Calculated properties

Calculations on the Ge primary knock-on atom (PKA) in germanium [Fd-3m] (primary knock-on atom with 4 bonds to Ge, directed along [-1 0.19 0], 47° from head-on with a bonded neighbor, aimed 1.5 Å wide of the Ge atom 4.5 Å ahead, 144-atom system at 0 K) with r²SCAN molecular dynamics yield a farthest excursion of the struck atom (after a recoil of 6.91 eV) of 1.69 Å, a farthest excursion of the struck atom (after a recoil of 8.29 eV) of 2.17 Å, a farthest excursion of the struck atom (after a recoil of 9.95 eV) of 2.71 Å, a farthest excursion of the struck atom (after a recoil of 11.9 eV) of 3.18 Å, a farthest excursion of the struck atom (after a recoil of 14.3 eV) of 3.53 Å and a farthest excursion of the struck atom (after a recoil of 17.2 eV) of 3.81 Å. Calculations on TaCl3(ads) on TaSi2(10-12) with Si termination with rev-vdW-DF2 (remark: this method missed its lab check on binding energies; the surface itself rearranges) yield a harmonic free energy of adsorption at 10 Pa (200 °C) of -2.90 eV, a harmonic free energy of adsorption at 10 Pa (300 °C) of -2.63 eV and a harmonic free energy of adsorption at 10 Pa (400 °C) of -2.35 eV. With DFT-r2SCAN, we obtain for the Rh interstitial in elemental silicon (lowest-energy structure taken separately for each charge) a relaxation volume (charge +1, Fermi level at the valence band top) of 4.5 Å³, a relaxation volume (charge +1, Fermi level at the conduction band bottom) of 1.7 Å³, a slope of the formation energy with tensile biaxial strain in the (001) plane (charge +1, Fermi level at the valence band top) of -35 meV/% and a slope of the formation energy with tensile strain under uniaxial stress along [110] (charge +1, Fermi level at the valence band top) of -16 meV/%. With DFT-r2SCAN, we obtain for wurtzite AlN:Sc with 25% cation substitution and Sc columns running along the c axis (no applied stress, Al36Sc12N48 supercell, polarization reversed uniformly by way of the layered hexagonal phase) (remark: not checked against measurements) a switching barrier of 147.5 meV per formula unit and an energy of the reversed state relative to the start, with the dopants left in place of 0.0 meV per formula unit. With DFT-r2SCAN, we obtain for a free-standing (111) nanofilm (thickness 0.4 nm) of zirconium(III) nitride [Fm-3m] (thickness 3 atomic layers, two Zr-terminated surfaces, T = 300 K, I ∥ [1-21]) (remark: not checked against measurements; magnetic here, unlike the bulk, perhaps spuriously) a ballistic conductance per width (Fermi level shifted by -0.2 eV) of 4.91 G₀/nm, a ballistic conductance per width (Fermi level shifted by -0.1 eV) of 5.12 G₀/nm, a ballistic conductance per width (Fermi level shifted by +0.1 eV) of 5.82 G₀/nm and a ballistic conductance per width (Fermi level shifted by +0.2 eV) of 6.41 G₀/nm. With ωB97M-V//PBE0-D3(BJ), we obtain for the gas-phase reaction NbCl4(hmds) → NbCl4 + hmds (hmds: bis(trimethylsilyl)amido) (remark: not checked against measurements) a bond dissociation enthalpy at 298 K of 298.0 kJ/mol, a Gibbs energy of reaction at 298 K and 1 bar of 225 kJ/mol, a Gibbs energy of reaction at 500 K and 1 bar of 177 kJ/mol and a Gibbs energy of reaction at 700 K and 1 bar of 130 kJ/mol. Calculations on gaseous SOCl2 (name: thionyl chloride) with ωB97M-V//ωB97X-D3(BJ) yield an adiabatic electron affinity of 2.44 eV. With r²SCAN+rVV10, we obtain for one Na atom on free-standing monolayer GaS with one S vacancy in the upper face (at the transition state for passing through) a height above the sheet's mid-plane of -1.48 Å, a Bader charge of Na of 0.82 e, a Hirshfeld moment of Na of 0.03 μB, a net spin moment of 1 μB, a shortest Na-S distance of 2.42 Å and a shortest Na-Ga distance of 2.52 Å.